{"compound": "ZB gallium(III) arsenide", "system": "pair made of a C-for-As substitution and a Ga-on-As antisite (C_As–Ga_As), lowest formation energy configuration for each q", "method": "HSEsol", "remark": "the spin is unsure", "(-/0) level relative to the valence band maximum [eV]": 0.31, "pressure derivative of the (0/-1) level position above the valence-band maximum [meV/GPa]": -9, "d[E_C − ε(0/-1)]/dP [meV/GPa]": 119}
{"compound": "zinc-blende SiGe", "space_group": "F-43m", "system": "Fe on Si's site, an ordered alloy, charge -2, spin 2, about Td symmetry, nucleus: Ge with 3 Si at 2.38 to 2.39 Å and 1 Fe at 2.43 Å, 2.43 Å from the atom with the most spin, mean of 4 alike", "method": "HSE06", "local spin population from Voronoi analysis [electrons]": 0.097, "PAW-sphere s spin population of the atom [electrons]": 0.008, "p-orbital spin population in the atom's PAW sphere [electrons]": 0.027, "d-orbital spin population in the atom's PAW sphere [electrons]": 0.006}